Relaxed structures from a DFT study of C on Si's site near the interface of Al2O3 on 4H-SiC(0001)

They can include metastable forms and reference structures, such as a clean host or a free molecule. Learned potentials proposed many of the starting structures, and made any amorphous part.

A periodic cell (Al50C76H4O81Si74), relaxed in r2SCAN:
285
Lattice="11.0974 0 0 -0.4268 11.0892 0 0.2194 0.2714 24.2736" pbc="T T T"
C 8.221 0.788 0.116
C 10.386 3.105 0.194
C 7.386 3.736 0.168
C 4.437 4.611 0.17
C 6.332 6.544 0.209
C 0.601 8.206 0.209
C 5.676 9.658 0.244
C 0.096 0.089 0.294
C 5.225 1.555 0.313
C 8.713 8.873 0.283
C 2.317 2.41 0.381
C 1.333 5.264 0.372
C 9.485 6.005 0.396
C 2.657 10.518 0.388
C 4.923 6.027 0.46
Si 6.528 0.278 0.823
Si 8.665 2.512 0.761
Si 5.693 3.296 0.817
Si 6.869 8.386 0.818
Si 4.004 9.033 0.784
Si 0.524 1.867 0.856
Si 7.75 5.436 0.852
Si 0.944 9.928 0.915
Si 9.027 10.678 0.869
Si 3.552 1.107 1.006
Si 2.716 4.145 0.989
Si 10.736 4.764 1.042
Si 1.888 6.951 0.988
Si 10 7.703 0.989
C 4.008 6.962 1.162
C 6.47 0.348 2.736
C 8.607 2.555 2.703
C 5.599 3.337 2.716
C 7.708 5.522 2.739
C 4.579 6.415 2.687
C 6.887 8.463 2.73
C 3.479 1.13 2.842
C 0.502 1.842 2.76
C 2.622 4.098 2.84
C 9.879 7.741 2.841
C 3.864 9.268 2.765
C 0.911 9.968 2.8
C 9.021 10.694 2.763
C 10.708 4.782 2.873
C 1.705 7.014 2.854
Si 5.964 5.091 3.307
Si 1.763 0.603 3.419
Si 9.874 1.337 3.382
Si 6.893 2.079 3.354
Si 3.91 2.85 3.43
Si 0.908 3.553 3.446
Si 8.98 4.272 3.408
Si 8.149 7.248 3.395
Si 5.148 8.061 3.388
Si 2.19 8.749 3.437
Si 10.299 9.477 3.426
Si 7.31 10.201 3.378
Si 4.329 10.954 3.399
Si 2.987 5.818 3.476
Si 0.031 6.519 3.486
C 5.988 5.068 5.234
C 1.753 0.6 5.308
C 9.864 1.343 5.287
C 6.872 2.084 5.264
C 3.893 2.832 5.313
C 0.903 3.553 5.327
C 8.989 4.29 5.299
C 3.024 5.786 5.346
C 8.149 7.253 5.291
C 5.164 8.006 5.292
C 2.18 8.732 5.33
C 10.29 9.476 5.313
C 7.302 10.206 5.28
C 4.318 10.954 5.298
C 0.038 6.51 5.354
Si 6.449 0.352 5.906
Si 3.464 1.094 5.922
Si 0.473 1.824 5.934
Si 8.57 2.566 5.917
Si 5.601 3.33 5.899
Si 10.704 4.78 5.944
Si 7.708 5.534 5.903
Si 4.735 6.287 5.929
Si 9.852 7.75 5.937
Si 6.869 8.487 5.922
Si 3.888 9.233 5.936
Si 0.9 9.962 5.939
Si 9.005 10.705 5.918
Si 2.608 4.053 5.95
Si 1.745 7.012 5.966
C 6.441 0.344 7.796
C 3.458 1.089 7.807
C 0.473 1.818 7.818
C 8.565 2.562 7.809
C 5.604 3.321 7.795
C 2.606 4.043 7.832
C 10.706 4.773 7.826
C 7.72 5.529 7.794
C 4.74 6.269 7.818
C 1.748 6.993 7.845
C 9.853 7.748 7.812
C 6.865 8.482 7.811
C 3.884 9.223 7.83
C 0.9 9.95 7.822
C 9.001 10.703 7.806
Si 8.135 0.833 8.437
Si 5.171 1.587 8.418
Si 2.183 2.315 8.449
Si 10.275 3.041 8.437
Si 4.32 4.541 8.444
Si 9.427 6.024 8.444
Si 8.569 8.975 8.444
Si 10.716 11.176 8.44
Si 7.303 3.819 8.451
Si 1.316 5.263 8.467
Si 6.45 6.754 8.457
Si 3.458 7.495 8.463
Si 0.462 8.223 8.459
Si 5.592 9.71 8.463
Si 2.603 10.457 8.456
C 8.115 0.819 10.337
C 5.168 1.589 10.293
C 10.263 3.02 10.316
C 4.32 4.525 10.343
C 9.443 6.03 10.319
C 6.454 6.743 10.341
C 0.469 8.202 10.349
C 8.563 8.973 10.321
C 10.719 11.154 10.326
C 2.188 2.314 10.358
C 7.312 3.829 10.375
C 1.313 5.238 10.374
C 3.447 7.482 10.361
C 5.582 9.7 10.372
C 2.601 10.459 10.359
Si 0.466 1.798 10.909
Si 8.552 2.537 10.9
Si 5.611 3.3 10.931
Si 2.614 4.035 10.949
Si 8.991 10.687 10.911
Si 6.402 0.34 10.979
Si 3.477 1.096 10.951
Si 10.673 4.754 10.955
Si 7.768 5.575 11.036
Si 4.754 6.258 10.955
Si 1.738 6.957 10.964
Si 9.845 7.752 10.958
Si 6.864 8.46 11.005
Si 3.874 9.206 10.962
Si 0.899 9.919 10.96
H 0.491 1.757 12.386
H 4.726 6.226 12.447
O 10.545 4.654 12.539
O 9.069 10.743 12.549
O 6.194 0.425 12.623
O 3.616 1.172 12.63
O 8.447 2.461 12.567
O 5.596 3.197 12.605
O 2.764 4.023 12.631
O 1.806 6.901 12.623
O 9.73 7.906 12.613
O 6.897 8.322 12.604
O 3.775 9.3 12.612
O 0.887 9.717 12.605
O 7.958 5.735 12.665
Al 4.249 10.87 13.493
Al 4.006 2.881 13.557
Al 8.085 7.423 13.554
Al 6.886 2.303 13.723
Al 9.342 4.046 13.673
Al 1.993 8.472 13.668
Al 10.141 9.425 13.684
Al 9.565 1.021 13.78
Al 2.54 5.379 13.947
O 10.32 2.588 14.189
O 10.462 11.091 14.445
O 7.955 1 14.609
O 5.095 1.873 14.631
O 7.707 3.73 14.585
O 8.678 8.897 14.619
O 2.71 10.116 14.606
O 3.917 4.339 14.736
O 2.861 7.036 14.717
O 0.452 8.734 14.742
O 2.026 1.623 14.906
Al 1.083 11.002 14.879
O 1.249 4.5 14.971
Al 0.709 2.747 15.102
O 9.732 5.183 15.059
O 5.142 10.44 15.143
O 7.619 6.795 15.238
Al 7.924 5.099 15.716
Al 6.683 11.148 15.783
Al 0.106 5.441 15.973
Al 3.807 9.557 16.049
Al 8.146 8.354 16.221
Al 4.719 1.297 16.259
Al 4.415 4.316 16.422
Al 2.812 7.103 16.476
O 0.932 6.845 16.596
Al 0.346 8.572 16.552
O 0.599 10.587 16.627
O 11.005 2.31 16.701
O 6.201 4.33 16.759
O 4.512 7.96 16.787
O 2.273 8.807 16.801
O 6.386 1.342 16.897
O 7.359 9.979 16.9
O 4.004 2.692 17.135
O 9.702 8.451 17.148
O 3.484 11.021 17.081
O 3.23 5.469 17.237
O 8.837 4.984 17.331
Al 0.267 0.83 17.585
O 0.312 4.662 17.629
Al 6.865 2.908 17.683
O 7.275 7.397 17.697
Al 10.037 3.499 17.784
Al 1.929 10.267 17.905
O 8.537 2.542 18.098
Al 5.616 7.756 18.151
Al 1.864 5.101 18.383
Al 8.59 6.401 18.361
O 1.866 0.908 18.462
Al 3.238 2.026 18.588
O 9.656 11.168 18.557
O 0.557 9.062 18.692
Al 7.108 10.278 18.682
O 5.545 9.43 18.873
Al 9.859 9.037 18.994
O 2.339 3.483 19.169
O 10.612 2.621 19.318
O 6.147 3.411 19.336
O 2.849 9.569 19.285
Al 9.177 1.401 19.447
O 9.794 7.175 19.383
O 4.564 1.12 19.494
O 5.244 6.463 19.476
O 7.344 0.771 19.564
O 1.766 6.413 19.59
O 8.138 9.24 19.606
Al 4.302 10.418 19.638
O 8.037 5.515 19.787
Al 6.383 5.081 19.924
Al 1.652 8.354 19.946
Al 0.996 2.877 20.19
Al 5.976 1.978 20.43
Al 9.432 6.314 20.921
O 10.119 9.575 20.944
Al 4.298 6.879 20.996
O 1.564 1.431 21.102
O 9.67 0.995 21.193
O 0.746 4.288 21.19
O 2.832 7.808 21.262
Al 1.634 5.944 21.428
Al 8.425 9.158 21.425
O 4.403 10.225 21.379
O 1.258 9.591 21.51
Al -0.212 11.189 21.468
O 4.54 2.539 21.604
O 3.509 5.375 21.564
O 0.026 7.008 21.619
O 8.223 7.358 21.742
O 7.304 2.301 21.752
O 6.406 5.046 21.775
O 5.596 7.779 21.814
O 9.31 4.739 21.986
O 7.149 10.284 21.99
Al 3.051 1.531 22.146
Al 2.902 9.492 22.201
Al 8.296 0.841 22.376
Al 7.732 3.919 22.466
Al 6.79 6.715 22.517
Al -0.015 8.627 22.514
Al 4.144 4.077 22.592
Al 5.545 9.501 22.596
Al 10.918 4.286 22.727
O 0.298 0.279 23.15
O 9.358 9.106 23.134
O 2.767 11.124 23.119
O 2.741 2.944 23.181
O 1.247 5.408 23.216
O 3.881 8.758 23.435
H 5.413 1.774 23.495
H 9.77 6.343 23.584

A periodic cell (Al50C76H4O81Si74, charge -1, net moment 1 μB), relaxed in r2SCAN:
285
Lattice="11.0974 0 0 -0.4268 11.0892 0 0.2194 0.2714 24.2736" pbc="T T T"
C 5.583 9.644 0.148
C 8.174 0.789 0.152
C 10.326 3.094 0.246
C 0.477 8.16 0.208
C 2.632 10.471 0.21
C 0.01 0.137 0.268
C 5.179 1.575 0.323
C 7.319 3.74 0.253
C 4.336 4.648 0.312
C 6.255 6.605 0.316
C 8.666 8.887 0.261
C 2.267 2.383 0.373
C 1.267 5.23 0.395
C 9.403 5.99 0.435
C 3.626 7.272 0.528
Si 6.48 0.289 0.796
Si 8.611 2.513 0.812
Si 6.842 8.374 0.782
Si 3.952 9.132 0.823
Si 0.873 9.908 0.755
Si 0.478 1.867 0.879
Si 5.609 3.332 0.881
Si 7.66 5.459 0.912
C 4.734 6.194 0.866
Si 1.766 6.969 0.859
Si 8.983 10.675 0.889
Si 3.51 1.074 0.967
Si 2.663 4.104 1.021
Si 9.927 7.685 0.986
Si 10.672 4.75 1.063
C 4.747 6.212 2.599
C 6.461 0.296 2.723
C 8.6 2.518 2.744
C 6.899 8.444 2.707
C 3.881 9.201 2.731
C 0.907 9.944 2.705
C 3.472 1.065 2.815
C 0.497 1.816 2.78
C 5.605 3.267 2.777
C 7.728 5.473 2.8
C 1.747 6.967 2.779
C 9.88 7.707 2.843
C 9.01 10.662 2.778
C 2.612 4.033 2.865
C 10.708 4.747 2.895
Si 5.177 7.939 3.315
Si 1.755 0.561 3.395
Si 9.873 1.303 3.395
Si 6.891 2.023 3.372
Si 3.909 2.792 3.436
Si 8.991 4.235 3.439
Si 6.016 4.998 3.376
Si 3.056 5.766 3.394
Si 8.155 7.208 3.401
Si 2.176 8.702 3.37
Si 10.304 9.445 3.398
Si 7.305 10.161 3.379
Si 4.336 10.906 3.389
Si 0.907 3.52 3.465
Si 0.057 6.481 3.461
C 5.171 7.941 5.246
C 1.759 0.554 5.295
C 9.872 1.301 5.3
C 6.882 2.027 5.284
C 3.9 2.775 5.321
C 0.91 3.513 5.343
C 9.003 4.245 5.328
C 6.013 5.003 5.284
C 3.054 5.748 5.298
C 0.058 6.472 5.34
C 8.158 7.213 5.299
C 2.184 8.694 5.281
C 10.304 9.44 5.297
C 7.306 10.161 5.283
C 4.324 10.902 5.287
Si 6.456 0.301 5.914
Si 3.468 1.044 5.92
Si 0.482 1.782 5.937
Si 8.58 2.52 5.933
Si 5.611 3.271 5.918
Si 2.622 4.015 5.935
Si 7.726 5.489 5.924
Si 4.751 6.233 5.923
Si 1.767 6.97 5.933
Si 9.868 7.713 5.926
Si 6.873 8.44 5.911
Si 3.895 9.176 5.905
Si 0.911 9.92 5.925
Si 9.014 10.662 5.917
Si 10.718 4.743 5.95
C 6.448 0.297 7.804
C 3.469 1.045 7.808
C 0.486 1.777 7.824
C 8.577 2.519 7.824
C 5.616 3.273 7.811
C 2.621 4.008 7.824
C 10.72 4.738 7.834
C 7.737 5.49 7.811
C 4.752 6.229 7.816
C 1.764 6.955 7.825
C 9.867 7.71 7.808
C 6.871 8.438 7.806
C 3.893 9.176 7.811
C 0.914 9.908 7.815
C 9.011 10.66 7.808
Si 8.144 0.788 8.447
Si 5.181 1.542 8.43
Si 2.198 2.278 8.448
Si 10.289 3.003 8.446
Si 4.333 4.5 8.444
Si 8.579 8.934 8.444
Si 10.728 11.133 8.442
Si 7.318 3.78 8.462
Si 1.333 5.228 8.463
Si 9.442 5.99 8.452
Si 6.461 6.713 8.461
Si 3.469 7.454 8.458
Si 0.477 8.182 8.453
Si 5.597 9.663 8.463
Si 2.615 10.414 8.454
C 8.122 0.779 10.348
C 5.181 1.551 10.306
C 10.276 2.985 10.329
C 4.333 4.49 10.342
C 9.459 6.002 10.326
C 6.467 6.706 10.348
C 0.484 8.167 10.35
C 8.574 8.937 10.326
C 10.732 11.115 10.331
C 2.204 2.28 10.361
C 7.328 3.797 10.38
C 1.33 5.205 10.371
C 3.458 7.447 10.36
C 5.587 9.654 10.374
C 2.614 10.424 10.365
Si 0.481 1.761 10.914
Si 8.559 2.501 10.914
Si 5.628 3.267 10.93
Si 9.002 10.653 10.924
Si 6.405 0.291 10.995
Si 3.492 1.065 10.969
Si 2.629 4.003 10.953
Si 10.689 4.726 10.958
Si 7.786 5.544 11.046
Si 4.765 6.222 10.955
Si 1.751 6.922 10.97
Si 9.86 7.723 10.975
Si 6.876 8.422 11.013
Si 3.88 9.167 10.975
Si 0.913 9.881 10.972
H 0.517 1.713 12.389
H 4.733 6.194 12.446
O 10.572 4.66 12.543
O 6.173 0.336 12.629
O 8.441 2.432 12.573
O 5.62 3.186 12.602
O 2.781 4.005 12.632
O 1.822 6.873 12.629
O 9.751 7.892 12.629
O 6.915 8.291 12.613
O 3.759 9.262 12.631
O 0.907 9.681 12.618
O 9.081 10.724 12.561
O 3.633 1.155 12.651
O 7.987 5.713 12.673
Al 4.235 10.837 13.508
Al 4.038 2.898 13.568
Al 8.098 7.407 13.589
Al 9.374 4.083 13.698
Al 2.019 8.457 13.695
Al 10.146 9.409 13.729
Al 9.573 1.026 13.778
Al 6.908 2.351 13.772
Al 2.549 5.388 13.951
O 10.342 2.595 14.154
O 10.461 11.085 14.463
O 7.965 1.017 14.611
O 7.748 3.755 14.594
O 5.146 1.956 14.663
O 3.937 4.366 14.726
O 2.845 7.043 14.73
O 8.698 8.856 14.655
O 2.739 10.112 14.661
O 0.493 8.773 14.801
O 2.023 1.6 14.924
Al 1.079 10.972 14.925
O 1.266 4.506 14.959
Al 0.719 2.75 15.093
O 9.763 5.202 15.089
O 5.112 10.569 15.215
O 7.611 6.78 15.255
Al 7.918 5.105 15.764
Al 6.72 11.185 15.815
Al 0.151 5.469 15.979
Al 3.846 9.576 16.125
Al 4.765 1.274 16.265
Al 8.127 8.333 16.283
Al 4.448 4.309 16.413
Al 2.907 7.127 16.5
O 1.001 6.863 16.626
O 4.599 7.978 16.628
Al 0.372 8.576 16.635
O 10.98 2.333 16.66
O 6.23 4.31 16.74
O 0.61 10.6 16.68
O 6.417 1.357 16.926
O 2.347 8.842 16.945
O 7.417 10.005 16.882
O 4.024 2.687 17.119
O 3.262 5.453 17.235
O 9.718 8.438 17.187
O 3.529 11.027 17.227
O 8.821 5.012 17.366
Al 0.245 0.888 17.587
O 0.334 4.657 17.596
Al 6.888 2.92 17.714
O 7.198 7.415 17.744
Al 10.039 3.53 17.776
Al 1.891 10.355 18
O 8.563 2.546 18.078
Al 5.41 7.732 18.259
O 1.847 1.007 18.441
Al 1.881 5.057 18.372
Al 8.5 6.401 18.438
O 9.66 11.169 18.527
Al 3.26 2.073 18.592
O 0.647 8.949 18.677
Al 7.142 10.286 18.661
O 5.54 9.541 18.772
O 3.715 7.712 19.111
Al 9.903 8.974 19.051
O 2.357 3.497 19.195
O 10.652 2.604 19.265
Al 9.195 1.396 19.42
O 6.214 3.408 19.362
O 9.726 7.171 19.449
O 4.589 1.228 19.539
Al 2.019 8.055 19.516
Al 4.33 10.532 19.531
O 7.366 0.787 19.563
O 1.613 6.268 19.632
O 5.537 6.378 19.629
O 8.139 9.247 19.607
O 2.636 10.007 19.667
O 8.15 5.386 19.867
Al 6.487 5.017 20.065
Al 1.002 2.854 20.199
Al 6.02 2.02 20.474
Al 4.187 7.024 20.754
O 10.151 9.528 20.898
Al 9.361 6.285 20.998
O 9.701 1.001 21.132
O 1.619 1.446 21.134
O 0.689 4.228 21.223
O 2.587 7.967 21.331
O 4.479 10.238 21.306
Al 8.458 9.131 21.4
Al 1.528 5.931 21.466
O 4.572 2.684 21.634
O 3.437 5.532 21.557
Al 2.707 9.776 21.602
Al -0.207 11.182 21.569
O 10.997 6.923 21.728
O 7.335 2.306 21.804
O 8.076 7.358 21.769
O 6.375 5.029 21.898
O 5.373 7.862 21.936
O 1.04 9.927 22.036
O 7.245 10.334 21.976
Al 3.12 1.661 22.132
O 9.264 4.71 22.092
Al 8.417 0.888 22.398
Al 5.684 9.615 22.445
Al -0.028 8.557 22.535
Al 7.696 3.926 22.576
Al 4.131 4.271 22.627
Al 6.604 6.761 22.598
Al 10.873 4.218 22.756
O 2.966 11.173 22.995
O 9.358 9.131 23.119
O 10.998 0.671 23.177
O 2.729 3.003 23.198
O 1.204 5.326 23.242
H 5.392 1.838 23.504
H 9.692 6.301 23.623

A periodic cell (Al50C76H4O81Si74, charge -1, net moment 1 μB), relaxed in r2SCAN:
285
Lattice="11.0974 0 0 -0.4268 11.0892 0 0.2194 0.2714 24.2736" pbc="T T T"
C 8.173 0.815 0.144
C 10.352 3.154 0.243
C 0.314 8.28 0.231
C 5.549 9.659 0.187
C 11.086 0.201 0.283
C 5.183 1.596 0.344
C 7.348 3.75 0.253
C 1.313 5.349 0.348
C 6.257 6.56 0.347
C 8.579 8.92 0.272
C 2.557 10.667 0.327
C 2.288 2.501 0.371
C 4.415 4.696 0.362
C 9.425 6.033 0.433
Si 1.678 7.155 0.733
Si 6.49 0.303 0.804
Si 8.649 2.531 0.806
Si 6.802 8.403 0.828
Si 3.851 9.312 0.833
Si 0.824 9.99 0.815
Si 0.496 1.929 0.871
Si 5.679 3.301 0.908
Si 7.739 5.439 0.923
Si 8.967 10.709 0.896
Si 3.494 1.201 1.024
Si 2.681 4.201 1.025
Si 10.719 4.811 1.048
C 5.073 5.901 1.002
Si 9.851 7.749 1.007
C 4.791 6.212 2.514
C 6.473 0.32 2.731
C 8.621 2.546 2.741
C 1.78 7.022 2.7
C 6.911 8.466 2.726
C 3.888 9.221 2.73
C 0.904 9.983 2.741
C 0.515 1.853 2.778
C 5.628 3.286 2.789
C 7.753 5.495 2.8
C 9.017 10.693 2.786
C 3.487 1.111 2.858
C 2.627 4.064 2.861
C 10.736 4.788 2.881
C 9.877 7.742 2.858
Si 3.061 5.8 3.347
Si 5.193 7.971 3.295
Si 1.764 0.598 3.414
Si 9.892 1.33 3.398
Si 6.917 2.039 3.385
Si 9.026 4.26 3.439
Si 6.065 4.995 3.401
Si 0.088 6.525 3.434
Si 8.171 7.232 3.421
Si 2.184 8.735 3.367
Si 10.307 9.477 3.418
Si 7.317 10.191 3.391
Si 4.348 10.931 3.399
Si 3.923 2.828 3.459
Si 0.923 3.553 3.464
C 5.181 7.959 5.226
C 1.769 0.585 5.307
C 9.887 1.328 5.301
C 6.899 2.052 5.288
C 3.915 2.81 5.332
C 0.925 3.542 5.339
C 9.023 4.272 5.323
C 6.03 5.028 5.286
C 3.071 5.783 5.265
C 0.079 6.504 5.32
C 8.169 7.234 5.306
C 2.192 8.722 5.277
C 10.311 9.467 5.307
C 7.317 10.185 5.287
C 4.337 10.927 5.291
Si 6.469 0.326 5.919
Si 3.48 1.071 5.925
Si 0.495 1.812 5.944
Si 8.598 2.547 5.937
Si 5.626 3.293 5.928
Si 2.636 4.051 5.932
Si 10.738 4.775 5.947
Si 7.746 5.513 5.932
Si 4.76 6.26 5.916
Si 1.782 7 5.926
Si 9.884 7.737 5.927
Si 6.883 8.462 5.909
Si 3.904 9.199 5.9
Si 0.92 9.947 5.929
Si 9.026 10.689 5.924
C 6.461 0.324 7.799
C 3.481 1.069 7.807
C 0.497 1.802 7.826
C 8.59 2.545 7.822
C 5.628 3.298 7.811
C 2.632 4.037 7.819
C 10.732 4.765 7.829
C 7.748 5.511 7.811
C 4.761 6.251 7.805
C 1.776 6.977 7.818
C 9.878 7.73 7.804
C 6.88 8.46 7.797
C 3.906 9.198 7.802
C 0.924 9.93 7.814
C 9.023 10.684 7.808
Si 8.158 0.813 8.445
Si 5.191 1.565 8.429
Si 2.21 2.304 8.448
Si 10.301 3.028 8.447
Si 4.342 4.525 8.445
Si 8.589 8.955 8.441
Si 10.741 11.155 8.448
Si 7.328 3.801 8.468
Si 1.343 5.253 8.467
Si 9.454 6.012 8.456
Si 6.469 6.737 8.455
Si 3.479 7.478 8.454
Si 0.487 8.204 8.454
Si 5.612 9.69 8.455
Si 2.625 10.435 8.452
C 8.138 0.802 10.336
C 5.189 1.573 10.297
C 10.287 3.006 10.325
C 4.341 4.513 10.34
C 9.463 6.02 10.328
C 6.471 6.729 10.334
C 0.487 8.184 10.345
C 8.583 8.955 10.318
C 10.744 11.133 10.335
C 2.215 2.301 10.355
C 7.334 3.815 10.381
C 1.335 5.226 10.375
C 3.467 7.471 10.352
C 5.606 9.685 10.354
C 2.623 10.44 10.355
Si 0.493 1.782 10.914
Si 8.571 2.52 10.913
Si 5.631 3.286 10.936
Si 9.01 10.669 10.922
Si 6.425 0.323 10.982
Si 3.501 1.078 10.959
Si 2.637 4.023 10.956
Si 10.691 4.743 10.967
Si 7.784 5.566 11.042
Si 4.772 6.247 10.953
Si 1.758 6.947 10.971
Si 9.862 7.74 10.978
Si 6.881 8.445 11.002
Si 3.904 9.194 10.96
Si 0.925 9.892 10.982
H 0.535 1.74 12.388
H 4.746 6.218 12.442
O 10.544 4.656 12.548
O 6.216 0.407 12.618
O 3.643 1.154 12.635
O 8.452 2.435 12.568
O 5.613 3.189 12.604
O 2.788 4.01 12.633
O 1.811 6.894 12.621
O 9.733 7.897 12.63
O 6.904 8.312 12.599
O 3.848 9.298 12.596
O 0.919 9.675 12.62
O 9.067 10.722 12.555
O 7.95 5.739 12.664
Al 4.276 10.836 13.492
Al 4.03 2.869 13.569
Al 8.059 7.404 13.59
Al 6.903 2.297 13.745
Al 9.372 4.032 13.71
Al 1.954 8.419 13.731
Al 9.575 0.995 13.79
Al 10.114 9.378 13.757
Al 2.557 5.345 13.985
O 10.35 2.56 14.155
O 10.467 11.054 14.449
O 7.971 0.985 14.617
O 5.132 1.896 14.642
O 7.736 3.719 14.582
O 2.713 10.055 14.608
O 3.935 4.316 14.747
O 2.838 7 14.733
O 8.639 8.857 14.66
O 0.436 8.698 14.799
O 2.034 1.593 14.891
Al 1.093 10.966 14.899
O 1.257 4.473 14.96
Al 0.719 2.722 15.103
O 9.75 5.152 15.099
O 5.146 10.474 15.137
O 7.599 6.749 15.256
Al 7.91 5.068 15.762
Al 6.703 11.131 15.798
Al 0.139 5.432 15.987
Al 3.846 9.542 16.061
Al 4.748 1.285 16.264
Al 8.082 8.3 16.294
Al 4.449 4.288 16.439
Al 2.898 7.101 16.51
O 0.992 6.817 16.624
O 4.596 7.962 16.641
O 0.608 10.581 16.638
O 10.981 2.29 16.664
O 6.235 4.274 16.739
Al 0.349 8.526 16.655
O 6.408 1.319 16.904
O 2.333 8.806 16.874
O 7.352 9.964 16.915
O 3.488 11.028 17.067
O 4.044 2.671 17.165
O 3.257 5.423 17.235
O 9.672 8.391 17.169
O 8.804 4.976 17.376
Al 0.265 0.843 17.584
O 0.33 4.609 17.594
Al 6.898 2.872 17.697
Al 10.039 3.486 17.785
O 7.168 7.385 17.76
Al 1.933 10.336 17.899
O 8.57 2.491 18.071
Al 5.382 7.704 18.283
O 1.863 0.974 18.417
Al 1.873 5.03 18.377
Al 8.476 6.367 18.444
O 9.695 11.122 18.535
Al 3.272 2.016 18.628
O 0.587 8.877 18.608
Al 7.066 10.255 18.69
O 5.49 9.497 18.905
Al 9.886 8.956 19.027
O 3.707 7.611 19.117
O 2.364 3.459 19.205
O 10.648 2.578 19.287
O 6.207 3.342 19.348
Al 9.217 1.341 19.421
O 9.679 7.159 19.46
Al 2.02 8.1 19.514
O 2.607 9.873 19.464
O 7.37 0.767 19.574
O 4.577 1.096 19.59
O 1.577 6.254 19.6
O 5.557 6.322 19.641
O 8.137 9.259 19.614
Al 4.215 10.377 19.739
O 8.143 5.338 19.884
Al 6.483 4.948 20.053
Al 1.004 2.847 20.215
Al 6.044 1.936 20.444
Al 4.181 6.934 20.737
Al 9.347 6.269 21
O 10.15 9.482 20.952
O 9.709 0.925 21.135
O 1.62 1.432 21.149
O 0.698 4.237 21.219
O 2.511 7.776 21.323
Al 1.554 5.994 21.434
Al 8.415 9.123 21.397
O 3.494 5.436 21.536
O 4.285 10.043 21.484
O 4.617 2.598 21.628
Al -0.13 11.14 21.579
O 7.354 2.272 21.801
O 10.942 6.904 21.766
O 8.054 7.329 21.789
O 6.348 4.946 21.912
O 5.373 7.777 21.953
O 7.162 10.309 21.968
Al 3.133 1.595 22.135
O 9.26 4.7 22.108
O 1.097 9.839 22.059
Al 8.413 0.846 22.381
Al 2.757 9.316 22.354
Al 10.971 8.576 22.516
Al 5.638 9.536 22.498
Al 7.721 3.878 22.563
Al 4.236 4.205 22.567
Al 6.597 6.688 22.591
Al 10.897 4.263 22.739
O 9.255 9.158 23.136
O 2.909 11.208 23.139
O 11.021 0.654 23.175
O 2.83 3.004 23.198
O 1.25 5.347 23.219
H 5.377 1.86 23.526
H 9.709 6.354 23.621
C 3.256 8.302 24.112
